Simulation summary

## niobium tribromide (Pmmn)
r2SCAN+rVV10 results
volume per atom: 28.9 Å³/atom

## Cs3Hf12N16 (cesium hafnium nitride) (R-3m)
r2SCAN+rVV10 results
volume per atom: 14.7 Å³/atom

## NiFeTh3N5 (nickel iron thorium nitride) (C2/m)
r2SCAN+rVV10 results
volume per atom: 13.6 Å³/atom

## Y6BiTe7I7 (R32)
r2SCAN+D4 results
volume per atom: 40.8 Å³/atom

## PbBiCuO2Se (P4/nmm)
r2SCAN+rVV10 results
volume per atom: 18.0 Å³/atom

## RbSc3Hf2N6 (rubidium scandium hafnium nitride) (P63/mmc)
DFT-r2SCAN results
volume per atom: 12.9 Å³/atom

## Co3Si (cobalt silicide) (Cmcm)
DFT-r2SCAN results
volume per atom: 10.5 Å³/atom

## Li2NH (Pnma)
DFT-HSE06 results
volume per atom: 8.3 Å³/atom